r2SCAN+rVV10 predicts that the reaction O-H* + MoO2Cl2 → O-MoO2Cl* + HCl at a full inhibitor layer of octylphosphonic acid (bound by OctPO3H2 → OctPO3H2*; 4.5 per nm²), less one molecule per cell, on amorphous Al<sub>2</sub>O<sub>3</sub> with 7.2×10¹⁴ OH/cm² (1.11 nm² of surface per supercell) (remark: not checked against measurements; from a constrained structure, not a true saddle; one patch of a glass that a learned potential made; the reference layer relaxed to a lower form; the slab has a lower form; the top may be a constrained point on the way into the layer) has an E<sub>TS</sub> relative to the separated reactants of 0.20 eV.
transition-state theory on rev-vdW-DF2//r2SCAN+rVV10 gives tetrakis(dimethylamido)hafnium adsorbed on a full inhibitor layer of benzoic acid (bound by PhCOOH + OH* → C7H5O2* + H2O; 5.0 per nm²), less one molecule per cell, on amorphous HfO<sub>2</sub> with 6.7×10¹⁴ OH/cm² (cell footprint 1.19 nm², gas pressure set to 10 Pa) (remark: not checked against measurements; one patch of a glass that a learned potential made; with estimated vibrations) a log10(equilibrium coverage) of the molecularly adsorbed species at 250 °C, as a fraction of sites and with reactions neglected of -9.8.
optB88-vdW//r2SCAN+rVV10 predicts that the reaction MoO2Cl2 → MoO2Cl2* (between the inhibitors) at a full inhibitor layer of 2,2,6,6-tetramethyl-3,5-heptanedione (enol) (bound by Hthd → C11H19O2* + ½ H2; 1.7 per nm²) on bare TiN(100) surface (1.78 nm² of surface per supercell) (remark: not checked against measurements; its electronic state is in doubt) has a reaction energy with the products still adsorbed, referenced to the separated reactants of -3.48 eV.
rev-vdW-DF2//r2SCAN+rVV10 predicts that the reaction [C6H6N]* + CoCp(CO)2 → C5H5* + [C6H6N]Co(CO)2 (CoCp(CO)2 = dicarbonyl(cyclopentadienyl)cobalt) at a full inhibitor layer of aniline (bound by aniline → C6H6N* + ½ H2; 5.4 per nm²), less one molecule per cell, on bare Cu(111) (1.48 nm² cell) (remark: not checked against measurements; a higher saddle may lie on the way; a lower path may exist; an inhibitor lifts off the surface, over an unknown barrier; from a constrained structure, not a true saddle) has an E<sub>TS</sub> relative to the separated reactants of 2.32 eV and an E<sub>TS</sub> − E<sub>IS</sub>, with the adsorbed state as initial state (IS) of 2.72 eV.
rev-vdW-DF2//r2SCAN+rVV10 predicts that the reaction MoO2Cl2 → MoOCl2(H)* + O* (in which the surface's Si-Ge bond parts, with what it took from the surface in brackets) at a full inhibitor layer of (dimethylamino)trimethylsilane (bound by SiMe3(NMe2) + H* → SiC3H9* + C2H7N; 3.3 per nm²) on Si0.5Ge0.5(100), with OH on each dimer's Si and H on its Ge, on alternate sides of the row (1.22 nm² cell) (remark: not checked against measurements; one random arrangement of the alloy; other bonds change too) has a reaction energy with the products still adsorbed, referenced to the separated reactants of 0.53 eV.
transition-state theory on HSE06-D3(BJ)//r2SCAN+rVV10 gives the reaction Ru(chd)(CO)2* + H2 → Ru(chd)(CO)(H2)* + CO on β-Si3N4(0001) with 6.0 OH and 6.0 NH per nm², carrying the product of Ru(chd)(CO)3 → Ru(chd)(CO)2* + CO (cell footprint 1.50 nm², gas pressure set to 10 Pa) (remark: not checked against measurements; the reference surface relaxed to a lower form; the slab has a lower form; with estimated vibrations) a log10 of the surface reaction rate constant relative to the adsorbed state, k in s⁻¹, T = 250 °C of -4.6.
transition-state theory on rev-vdW-DF2//r2SCAN+rVV10 gives the reaction Ru(EtCp)2 → C14H17Ru* + H* (by C-H scission; Ru(EtCp)2 = bis(ethylcyclopentadienyl)ruthenium) at a full inhibitor layer of benzoic acid (bound by PhCOOH → C7H5O2* + ½ H2; 1.9 per nm²) on bare Ru(0001) (1.57 nm² cell, gas at 10 Pa) (remark: not checked against measurements; the inhibitors move aside, over an unknown barrier; with estimated vibrations) an activation energy of the reaction from the adsorbed state, from the local Arrhenius slope at 250 °C of 1.40 eV, a log10 of the surface reaction rate constant relative to the adsorbed state, k in s⁻¹, T = 250 °C of -0.7, a log10 of the back-reaction rate constant in s⁻¹ at 250 °C of 11.8 and a lg of the reactive collision probability at the surface at 250 °C of -12.0.
transition-state theory on optB88-vdW//r2SCAN+rVV10 gives the reaction Ru(EtCp)2 → C14H17Ru* + H* (by C-H scission; Ru(EtCp)2 = bis(ethylcyclopentadienyl)ruthenium) at a full inhibitor layer of butanethiol (bound by BuSH → C4H9S* + ½ H2; 6.1 per nm²), less one molecule per cell, on clean (110) surface of tungsten (cell footprint 1.48 nm², gas pressure set to 10 Pa) (remark: not checked against measurements; an unconfirmed saddle; assumes that the H is carried off; the reference layer relaxed to a lower form; with estimated vibrations) a log10 of the net rate per site in s⁻¹ at 150 °C, ignoring competing reactions of -7.9, a log10 of the net rate per site in s⁻¹ at 250 °C, ignoring competing reactions of -6.8 and a log10 of the net rate per site in s⁻¹ at 350 °C, ignoring competing reactions of -5.9.